Within WC, TiIrO4 (Cmmm) is found to have a density of states within about 0.2 eV of the Fermi energy of 0.367 states/eV per atom.

Within PBEsol, Co2Ni2PbGe (P3m1) (at 5 GPa) is found to have a density of states within about 0.2 eV of the Fermi energy of 0.867 states/eV per atom.

Within WC, NiRu5 (P-6m2, hexagonal) is found to have a density of states within about 0.2 eV of the Fermi energy of 0.945 states/eV per atom.

MgCu2PbTe4 (I-4) was studied in PBE, where its density of states within about 0.2 eV of the Fermi energy equals 0.430 states/eV per atom.

Within PBEsol, Ru4GeSi (P-6m2) (at 4 GPa) is found to have a density of states within about 0.2 eV of the Fermi energy of 1.380 states/eV per atom and a DOS spin polarization near EF of -10.34 %.

iron monosilicide (P6_3/mmc, hexagonal) (started as NiAs type) was studied in PBE, where its density of states within about 0.2 eV of the Fermi energy equals 0.843 states/eV per atom, its mean magnitude of the group velocity on the Fermi surface equals 3.173 10⁵ m/s and its DOS spin polarization near EF equals 11.59 %.

VNbO4 (Cmmm) was studied in PBEsol, where its density of states within about 0.2 eV of the Fermi energy equals 0.567 states/eV per atom, its DOS spin polarization near EF equals 82.42 % and its largest atomic spin magnetic moment equals 1.486 μB.

Within WC, MoRh (R-3m) (+2% biaxial strain in the (0001) plane, other dimensions held) is found to have a density of states within about 0.2 eV of the Fermi energy of 0.929 states/eV per atom and a mean magnitude of the group velocity on the Fermi surface of 5.830 10⁵ m/s.

CrMnB7C (Pm, monoclinic) was studied in LDA, where its density of states within about 0.2 eV of the Fermi energy equals 0.321 states/eV per atom, its DOS spin polarization near EF equals 6.72 % and its largest atomic spin magnetic moment equals 0.389 μB.

Ge2Ti2Te5 (P-3m1, trigonal) was studied in LDA, where its density of states within about 0.2 eV of the Fermi energy equals 0.738 states/eV per atom.

Within PW91, WTaN2 (Imm2, orthorhombic) is found to have a density of states within about 0.2 eV of the Fermi energy of 0.356 states/eV per atom and a mean magnitude of the group velocity on the Fermi surface of 5.330 10⁵ m/s.

Within rVV10, PbSiCSn (R3m, rhombohedral) is found to have a density of states within about 0.2 eV of the Fermi energy of 0.399 states/eV per atom and a mean magnitude of the group velocity on the Fermi surface of 7.620 10⁵ m/s.

Within PBEsol, SnHgSeTe (P4/mmm, tetragonal) is found to have a density of states within about 0.2 eV of the Fermi energy of 0.404 states/eV per atom and a mean magnitude of the group velocity on the Fermi surface of 6.252 10⁵ m/s.

monteponite (cadmium(II) oxide) was studied in PBEsol (remark: doubtful), where its density of states within about 0.2 eV of the Fermi energy equals 0.048 states/eV per atom, its c11 equals 214.1 GPa and its c12 equals 111.7 GPa.

Within PBEsol, PbSnNb2O6 (P4/mmm) (+2.4% biaxial strain in the (100) plane) is found to have a density of states within about 0.2 eV of the Fermi energy of 0.431 states/eV per atom and an average in-plane stress (tensile positive) of 8.354 GPa.

Within vdW-DF, MoW4Nb3 (Cmm2, orthorhombic) (+1% biaxial strain in the (001) plane) is found to have a density of states within about 0.2 eV of the Fermi energy of 0.653 states/eV per atom, an energy relative to the unstrained structure of 3.908 meV/atom and an average in-plane stress (tensile positive) of 3.519 GPa.

Within SCAN, fcc elemental silver is found to have a density of states within about 0.2 eV of the Fermi energy of 0.252 states/eV per atom and a mean magnitude of the group velocity on the Fermi surface of 14.82 10⁵ m/s.

Cd2SeTe (P4/mmm) (on the lattice of Sn2SeTe) was studied in r²SCAN, where its density of states within about 0.2 eV of the Fermi energy equals 0.396 states/eV per atom and its mean magnitude of the group velocity on the Fermi surface equals 3.297 10⁵ m/s.

FeNiB2 (Amm2) (-1.5% uniaxial strain along [100]) was studied in PBE, where its density of states within about 0.2 eV of the Fermi energy equals 0.378 states/eV per atom, its mean magnitude of the group velocity on the Fermi surface equals 3.523 10⁵ m/s, its DOS spin polarization near EF equals 7.77 %, its largest atomic spin magnetic moment equals 1.220 μB, its energy relative to the unstrained structure equals 1.705 meV/atom and its σ (uniaxial, tension positive) equals -4.596 GPa.

Within PBEsol, Ga3BSb4 (P3m1, trigonal) (remark: doubtful) is found to have a density of states within about 0.2 eV of the Fermi energy of 0.070 states/eV per atom.

Within PBE, Hf3ZrN4 (I4/mmm) (+2.4% biaxial strain in the (110) plane, other dimensions held) is found to have a density of states within about 0.2 eV of the Fermi energy of 0.331 states/eV per atom, an energy relative to the unstrained structure of 24.30 meV/atom and an average in-plane stress (tensile positive) of 13.27 GPa.

Within PBE, Cu3InO2 (R-3m, rhombohedral) (at 2.5 GPa) is found to have a density of states within about 0.2 eV of the Fermi energy of 0.093 states/eV per atom.

CuAg2Mo2 (I4mm, tetragonal) (+2.25% shear strain between [100] and [001]) was studied in PBE, where its density of states within about 0.2 eV of the Fermi energy equals 0.772 states/eV per atom, its energy relative to the unstrained structure equals 1.997 meV/atom and its shear stress equals 1.832 GPa.

Within vdW-DF-cx, RuHfSr2O6 (C2/m, monoclinic) (+4.5% biaxial strain in the (001) plane) is found to have a density of states within about 0.2 eV of the Fermi energy of 0.290 states/eV per atom, a DOS spin polarization near EF of -93.24 % and a largest atomic spin magnetic moment of 1.379 μB.